Computed values

| Compound | Symmetry | Case | Method | Remark | Energy relative to the P42/mmc structure [meV/atom] |
|---|---|---|---|---|---|
| Fe1 Ni1 | P4_2/mmc | started as Pmmm | HISS | doubtful: it includes the strain energy of another functional's geometry | -0.10 |